Calculations on MnFe4 (C2/m, monoclinic) with MEAM (force field) yield a wavenumber of the lowest-lying optical phonon at the Brillouin zone centre (negative if imaginary) of 122.8 cm-1. Calculations on Ir3AgCu4 (Cm, monoclinic) with SevenNet-0 (machine-learned potential) yield a cell volume per atom of 14 Å3/atom.